Computed values

A surface Zr atom (bonded to 6 O, and to F of the adsorbate; 1.5 Å below the adsorbate-free surface's top heavy atom; one of 2 alike) beside reacted ClF3 (split into ClF (on O) and 2 × F (on Zr)) on hydroxylated monoclinic ZrO2(-111), with 4.5 bridging OH per nm² (coverage 0.75 per nm²) was studied in r2SCAN+rVV10 (remark: other products may be lower), where its shortest bond length Zr-O equals 2.08 Å, its longest bond length Zr-O equals 2.33 Å and its bond length Zr-F (to the adsorbate) equals 2.06 Å.